DFT results

Q: What does DFT-PBEsol give for Mn₂PbCl₆ in #162?
A: The bulk modulus K is 39 GPa.

Task: estimate the DFT-PBEsol result for AgAuLaGe₂ in #119.
Answer: bulk modulus K 100 GPa

Q: What does MACE-MPA-0 (machine-learned potential) give for MgK₂GeSe₄ in #121?
A: The bulk modulus K is 20 GPa.

Task: estimate the PET-OMat-S (machine-learned potential) result for Hf₆Si₂P in #189.
Answer: bulk modulus K 142 GPa

Q: What does DFT-PBEsol give for Na2Li2MgZnTe4 in Cm?
A: The bulk modulus K is 26 GPa.

Q: What does r²SCAN+D3(BJ) give for TaZrHfTiSe₈ in #10?
A: The bulk modulus K is 37 GPa.

Task: estimate the PET-OMat-S (machine-learned potential) result for Al₈Ni₄Co₂RuIr in #42.
Answer: bulk modulus K 172 GPa

Task: estimate the SevenNet-0 (machine-learned potential) result for TlLi₂AsSe₂S₂ in #42 (remark: doubtful: it relaxed to a cell whose proportions differ from the given one's by over 8%).
Answer: bulk modulus K 20 GPa

Task: estimate the DFT-PBEsol result for Al₄Cu₂Fe in #139.
Answer: bulk modulus K 130 GPa

Q: What does PET-MAD-S 1.6 (machine-learned potential) give for Sc₃YTe₈ in #5?
A: The bulk modulus K is 44 GPa.

Q: What does PET-OMat-S+D3(BJ) (machine-learned potential) give for Al₄In₄PNAs₆ in #121?
A: The bulk modulus K is 70 GPa.

Q: What does SevenNet-0 (machine-learned potential) give for Au₂Pd₆Zr in #12?
A: The bulk modulus K is 155 GPa.

Task: estimate the SevenNet-0 (machine-learned potential) result for Ru3Ni in P-6m2.
Answer: bulk modulus K 292 GPa

Task: estimate the PET-OMat-S (machine-learned potential) result for PtZr₂GeSi in #12.
Answer: bulk modulus K 151 GPa

Q: What does PET-MAD-S 1.6 (machine-learned potential) give for Rh₆Ta₇ in #166?
A: The bulk modulus K is 243 GPa.

Task: estimate the PET-MAD-S 1.6 (machine-learned potential) result for Ca₂Cs₂H₂ClF₃ in #69.
Answer: bulk modulus K 36 GPa

Q: What does PET-OMat-S (machine-learned potential) give for ZnPd₃Mg₂ in #123?
A: The bulk modulus K is 106 GPa.

Task: estimate the DFT-PBEsol result for Au₄Ta in #87.
Answer: bulk modulus K 198 GPa

Q: What does MACE-MPA-0 (machine-learned potential) give for PdNi₂Si₄ in #8?
A: The bulk modulus K is 138 GPa.

Task: estimate the EAM (force field) result for CuAg₂Co₂ in #160.
Answer: bulk modulus K 142 GPa

Task: estimate the PET-OMat-S (machine-learned potential) result for NiCo₃Ir in #8.
Answer: bulk modulus K 213 GPa

Task: estimate the SevenNet-l3i5+D3(BJ) (machine-learned potential) result for AgNCO in P21/m.
Answer: bulk modulus K 19 GPa

Task: estimate the DFT-PBEsol result for PtCu6 in I4/mmm.
Answer: bulk modulus K 179 GPa

Task: estimate the PET-OMat-S (machine-learned potential) result for Ca2PdIn in P4/mmm (remark: doubtful: it relaxed to a cell whose proportions differ from the given one's by over 8%).
Answer: bulk modulus K 42 GPa